First-principles data

With HSE06, we obtain for Zn₃TlInSe₆ (zinc thallium indium selenide) [R3, #146] a calculated bandgap energy of 1.31 eV.

Calculations on CsCaMnCl₆ (cesium calcium manganese chloride) [C2, #5] with HSE06 yield a net spin moment of 0.44 μB per atom.

Calculations on ordered Mg₀.₂Zn₀.₈O [R3m, #160] with r2SCAN yield a ΔHf of -1.90 eV atom⁻¹.

With PET-OMat-S (machine-learned potential), we obtain for Mg2CdTe3 [Cc] a ΔHf of -0.74 eV atom⁻¹.

Calculations on MgCd₂STe₂ [Cm, #8] with r2SCAN yield a volume per atom of 31.0 A^3/atom.

With r2SCAN, we obtain for intermetallic Pd₂In₃ [P-3m1, #164] a cell length a of 4.549 Å and a unit-cell edge length c of 5.567 Å. As measured, it has a = 4.53, c = 5.5 Å (D5_13 type).

With r2SCAN, we obtain for intermetallic CoCu₂Al₄ [Cm, #8] a Debye temperature derived from elastic moduli of 422.9 K.

With PBEsol+DMFT, we obtain for Br replacing Cl (Br(Cl)) (next to 1 V) in K₂VCl₃F [Immm, #71] (1 in 15) (remark: not the ground state) a highest long-lived on-site d-electron moment in the paramagnetic (PM) phase of 2.968 μ_B and a maximum short-time (τ = 0) d-shell moment of 3.022 μ_B.